First-principles data

formula  symmetry  system  theory  result
1T-SiTe₂  P-3m1  uniaxial [1-100] strain of +2.4%  r2SCAN+D3(BJ)  volume 28.0 Å³/atom
Nb3MoRu2  P4/mmm  -  MACE-MPA-0 (machine-learned potential)  shear modulus (Hill average) 66.42 GPa; Young's modulus (Hill average) 181.5 GPa; elastic constant C11 323.2 GPa; elastic constant C12 196.7 GPa; elastic constant C13 166.4 GPa; elastic constant C33 336.6 GPa